Computed values

wurtzite GaN (P63mc), Fe on Ga's site next to P on N's site, charge -1, spin 2, about Cs symmetry, nucleus: Ga with 4 N at 1.95 Å, 4.74 Å from the atom with the most spin | PBEsol on HSE06 geometries | quadrupole coupling eQVzz/h of ⁶⁹Ga 0.64 MHz | net spin on the atom (in its Voronoi cell) 0.009 electrons
beta-Ga2O3 (C2/m), C on O's site next to Zn on Ga's site, charge 0, spin 1/2, on the Ga site with 4 O at a mean 1.84 Å and the O site with 3 Ga at a mean 1.87 Å, about C1 symmetry, nucleus: Ga with 4 O at 1.92 to 2.18 Å and 1 C at 2.00 Å, 2.0 Å from the atom with the most spin | DD-PBE0 on HSE06 geometries | quadrupole coupling eQVzz/h of ⁶⁹Ga -42.1 MHz | net spin on the atom (in its Voronoi cell) 0.003 electrons